Calculated properties

[r2SCAN+rVV10] Ge4Se7F2 (space group C2221): shear elastic modulus = 10 GPa, Young's modulus of elasticity = 25 GPa
[r²SCAN] Ba4Zn2O (space group I4/mmm): shear elastic modulus = 12 GPa, Young's modulus of elasticity = 32 GPa
[LDA] C8Nb3Sc6 (space group P-31m): shear elastic modulus = 136 GPa, Young's modulus of elasticity = 331 GPa
[r2SCAN+rVV10] BeGe2N4Zn (space group I-4): shear elastic modulus = 124 GPa, Young's modulus of elasticity = 309 GPa
[r²SCAN] B4O3Ti7 (space group Immm): shear elastic modulus = 149 GPa, Young's modulus of elasticity = 366 GPa
[r²SCAN] RhCdSn (space group Fddd): shear elastic modulus = 35 GPa, Young's modulus of elasticity = 95 GPa
[r²SCAN] Al2CsIr5PtSc6Te2 (space group P-4m2): shear elastic modulus = 42 GPa, Young's modulus of elasticity = 104 GPa
[r²SCAN] AsB2Fe5 (space group I4/mcm): shear elastic modulus = 110 GPa, Young's modulus of elasticity = 273 GPa
[r2SCAN+rVV10] tungsten sulfoselenide (space group Pnnm): shear elastic modulus = 39 GPa, Young's modulus of elasticity = 96 GPa
[r²SCAN] ordered K0.5Na0.5Ga0.5Al0.5F3 (space group R3m): shear elastic modulus = 23 GPa, Young's modulus of elasticity = 58 GPa
[r²SCAN] ThPd3 (space group R-3m): shear elastic modulus = 50 GPa, Young's modulus of elasticity = 135 GPa
[r²SCAN] Au3Hf4K5O12 (space group P-62m): shear elastic modulus = 39 GPa, Young's modulus of elasticity = 103 GPa
[r²SCAN] Cd2Li5N3 (space group R-3m): shear elastic modulus = 35 GPa, Young's modulus of elasticity = 92 GPa
[r²SCAN] BaNbCN (space group P4/nmm): shear elastic modulus = 39 GPa, Young's modulus of elasticity = 104 GPa
[r²SCAN] HfTi3C3N (space group R3m): shear elastic modulus = 204 GPa, Young's modulus of elasticity = 485 GPa
[r2SCAN+rVV10] F6Ge2Zn (space group Pmn2_1): shear elastic modulus = 21 GPa, Young's modulus of elasticity = 51 GPa
[r2SCAN+rVV10] Ba3In2Ge2Br2 (space group P63/mmc): shear elastic modulus = 10 GPa, Young's modulus of elasticity = 27 GPa
[r2SCAN+rVV10] As2GaNaSr4Te3 (space group P2_1/c): shear elastic modulus = 25 GPa, Young's modulus of elasticity = 62 GPa
[PBEsol] AlCSc2 MAX phase: shear elastic modulus = 56 GPa, Young's modulus of elasticity = 140 GPa
[r²SCAN] Ag2O8Te3 (space group P-1): shear elastic modulus = 22 GPa, Young's modulus of elasticity = 58 GPa
[r²SCAN] IrNiZr (space group P6_3/mmc): shear elastic modulus = 71 GPa, Young's modulus of elasticity = 192 GPa
[PBEsol] thorium monosilicide (space group Fm-3m): shear elastic modulus = 42 GPa, Young's modulus of elasticity = 110 GPa
[r²SCAN] CsS6TaTi2 (space group P6_3/mcm): shear elastic modulus = 18 GPa, Young's modulus of elasticity = 45 GPa
[r2SCAN+rVV10] η-Ni3Ti: shear elastic modulus = 111 GPa, Young's modulus of elasticity = 286 GPa
[r2SCAN+rVV10] BiHfTa2 (space group P4/nmm): shear elastic modulus = 24 GPa, Young's modulus of elasticity = 65 GPa
[r²SCAN] LiO3Re (space group Pccn): shear elastic modulus = 135 GPa, Young's modulus of elasticity = 330 GPa
[r2SCAN+U+rVV10] copper metavanadate (space group P-1): shear elastic modulus = 25 GPa, Young's modulus of elasticity = 64 GPa
[r²SCAN] GaLa2Pd (space group Imma): shear elastic modulus = 23 GPa, Young's modulus of elasticity = 60 GPa
[r²SCAN] ordered Mg0.25Cd0.5Zn0.25Te (space group P-4m2): shear elastic modulus = 16 GPa, Young's modulus of elasticity = 42 GPa
[r²SCAN] Ag8Cu8Al15TcS32 (space group P-4): shear elastic modulus = 28 GPa, Young's modulus of elasticity = 75 GPa
[r²SCAN] Co4Fe3V (space group R-3m): shear elastic modulus = 123 GPa, Young's modulus of elasticity = 306 GPa
[r²SCAN] Mg2Ru3Ta2W4 (space group I4/mmm): shear elastic modulus = 100 GPa, Young's modulus of elasticity = 247 GPa